Calculated properties

Compound & Symmetry & Method & Result & experiment \\
\hline
hexagonal ScPtP & P6$_3$mc, hexagonal & GGA-PBE & density 8.77 g/cm³; energy relative to competing phases 57 meV atom⁻¹; E$_{coh}$ per atom 5.58 eV per atom; DOS at the Fermi level 0.40 per eV per atom & - \\
orthorhombic Rb$_2$PdP$_2$ & Cmcm, orthorhombic & r2SCAN+rVV10 & density 4.01 g/cm³; energy relative to competing phases -93 meV atom⁻¹; E$_{coh}$ per atom 3.26 eV per atom & - \\
trigonal ZrCu$_2$As$_2$ & P-3m1, trigonal & r²SCAN & density 7.14 g/cm³; E$_{coh}$ per atom 4.42 eV per atom; DOS at the Fermi level 0.124 per eV per atom & - \\
orthorhombic LaMnB$_4$C & Cmmm, orthorhombic & r²SCAN & density 5.48 g/cm³; energy relative to competing phases 188 meV atom⁻¹; E$_{coh}$ per atom 6.00 eV per atom; DOS at the Fermi level 0.26 per eV per atom & - \\
rhombohedral NaScSe$_2$ & R-3m, rhombohedral & r²SCAN & density 4.08 g/cm³; energy relative to competing phases -137 meV atom⁻¹; E$_{coh}$ per atom 4.38 eV per atom & - \\
tetragonal Li$_3$VO$_4$ & I-42m, tetragonal & r2SCAN+D3 & density 2.74 g/cm³; energy relative to competing phases 17 meV atom⁻¹ & - \\
perite PbBiO$_2$Cl & - & GGA-PBE & density 7.81 g/cm³; energy relative to competing phases -55 meV atom⁻¹; E$_{coh}$ per atom 3.90 eV per atom & density = 8.16 g/cm³ (perite) \\
Gd2HgSe4 & I-42d & r²SCAN & density 6.84 g/cm³; energy relative to competing phases 46 meV atom⁻¹; E$_{coh}$ per atom 4.22 eV per atom & - \\
monoclinic BaCuNbSe$_4$ & C2, monoclinic & r2SCAN+rVV10 & density 5.17 g/cm³; energy relative to competing phases 7 meV atom⁻¹; E$_{coh}$ per atom 4.62 eV per atom & - \\
PdCrF6 & P-1 & r2SCAN+U & density 4.72 g/cm³ & - \\
trigonal Na$_3$YV$_2$O$_8$ & P-3m1, trigonal & r2SCAN+rVV10 & density 3.22 g/cm³; energy relative to competing phases 73 meV atom⁻¹; E$_{coh}$ per atom 5.59 eV per atom & - \\
1T-NbTe2 & P-3m1 & r2SCAN+rVV10 & density 7.10 g/cm³; energy relative to competing phases 34 meV atom⁻¹; E$_{coh}$ per atom 4.44 eV per atom; DOS at the Fermi level 0.66 per eV per atom & NbTe2 (C2/m): density = 7.62 g/cm³ \\